Computed values

Calculations on L10 PdZn [P4/mmm] (-1.6% uniaxial strain along [001]) with PBE+SOC yield a N(E) within ~0.2 eV of EF of 0.216 states/eV per atom and a Fermi velocity averaged over the Fermi surface of 11.09 10⁵ m/s. Calculations on Ag2CuBi [P3m1] (at 2.5 GPa) with PBEsol+D3(BJ) (remark: doubtful: the k-mesh, or the interpolation on it, may be too coarse) yield a N(E) within ~0.2 eV of EF of 0.344 states/eV per atom and a Fermi velocity averaged over the Fermi surface of 8.640 10⁵ m/s. Calculations on NaYNi4Si2 [P-6m2] with LDA yield a N(E) within ~0.2 eV of EF of 0.593 states/eV per atom. Calculations on antiperovskite InCo₃N (uniaxially strained by +2% along [111], zero transverse strain) with RPBE yield a N(E) within ~0.2 eV of EF of 0.557 states/eV per atom, a spin polarisation near the Fermi level of -50.01 %, a max. atomic spin moment ms of 1.027 μB, an E(ε) − E(0) of 3.991 meV atom⁻¹ and a uniaxial stress (tension positive) of 5.576 GPa. With AM05, we obtain for IrSi₂ [Fm3̄m] (under uniaxial strain of +1.2% in the [001] direction) a N(E) within ~0.2 eV of EF of 0.342 states/eV per atom and a Fermi velocity averaged over the Fermi surface of 8.125 10⁵ m/s. With SCAN, we obtain for gold(I) phosphide (Au₃P) [P3̄m1] a N(E) within ~0.2 eV of EF of 0.284 states/eV per atom. With r2SCAN, we obtain for Cr₂FeSe₄ [C2/m] (biaxially strained by +3% in the (010) plane) a N(E) within ~0.2 eV of EF of 0.889 states/eV per atom, an E(ε) − E(0) of 16.37 meV atom⁻¹ and an average in-plane normal stress (+ tensile, − compressive) of 4.967 GPa. Calculations on TeMoO₆ [Pmm2] with r2SCAN (remark: doubtful) yield a N(E) within ~0.2 eV of EF of 0.061 states/eV per atom. Calculations on CuNi [C2/m] (under uniaxial strain of +2.4% in the [010] direction) with LDA (remark: doubtful) yield a N(E) within ~0.2 eV of EF of 1.036 states/eV per atom. Calculations on trizinc diantimonide (Zn₃Sb₂) [Pn3̄m] with TPSS (remark: doubtful) yield a N(E) within ~0.2 eV of EF of 0.289 states/eV per atom. Calculations on Bi₂Ru₂Ba [I4/mmm] with r2SCAN yield a N(E) within ~0.2 eV of EF of 0.361 states/eV per atom. Calculations on SrCu2Ga [R-3m] (-0.5% uniaxial strain along [0001]) with WC yield a N(E) within ~0.2 eV of EF of 0.482 states/eV per atom and a Fermi velocity averaged over the Fermi surface of 6.270 10⁵ m/s. With WC, we obtain for NiAs-type niobium monosulfide a N(E) within ~0.2 eV of EF of 1.054 states/eV per atom, a Fermi velocity averaged over the Fermi surface of 3.139 10⁵ m/s and a relative energy vs. the P6̄m2 polymorph of 359.3 meV atom⁻¹. Calculations on Au4NCl [I-4m2] (at 8 GPa) with PBEsol yield a N(E) within ~0.2 eV of EF of 0.220 states/eV per atom. With optB88-vdW, we obtain for Pt₄MgNa [P6̄] a N(E) within ~0.2 eV of EF of 0.492 states/eV per atom. Calculations on MoWN₂ [Pmc2₁] (biaxially strained by -3% in the (100) plane) with LAK yield a N(E) within ~0.2 eV of EF of 0.318 states/eV per atom. Calculations on Ta4GeC3 [P-43m] (+1.5% uniaxial strain along [001]) with LDA (VWN) yield a N(E) within ~0.2 eV of EF of 0.364 states/eV per atom. With LDA, we obtain for NbS2 [R-3m] a N(E) within ~0.2 eV of EF of 0.546 states/eV per atom and a Fermi velocity averaged over the Fermi surface of 4.698 10⁵ m/s. Calculations on TbN [Fm-3m] (+0.8% uniaxial strain along [111]) with PBE (remark: doubtful) yield a N(E) within ~0.2 eV of EF of 1.034 states/eV per atom and a spin polarisation near the Fermi level of -93.49 %. Calculations on tetragonal CsO2 [I4/mmm] with LDA yield a N(E) within ~0.2 eV of EF of 2.025 states/eV per atom and a Fermi velocity averaged over the Fermi surface of 1.057 10⁵ m/s. Calculations on ZnY [Fm3̄m] with PBEsol yield a N(E) within ~0.2 eV of EF of 1.072 states/eV per atom, a Fermi velocity averaged over the Fermi surface of 3.444 10⁵ m/s and a total energy with respect to the CsCl structure type of 310.0 meV atom⁻¹. With SCAN, we obtain for In2GaSb3 [P3m1] (remark: doubtful) a N(E) within ~0.2 eV of EF of 0.026 states/eV per atom. With LDA, we obtain for CuInRbN₂ [P4̄m2] a N(E) within ~0.2 eV of EF of 0.534 states/eV per atom, a spin polarisation near the Fermi level of -10.08 % and a max. atomic spin moment ms of 0.324 μB. Calculations on BaPbZrNbO6 [Pmmm] with PBEsol yield a N(E) within ~0.2 eV of EF of 0.307 states/eV per atom.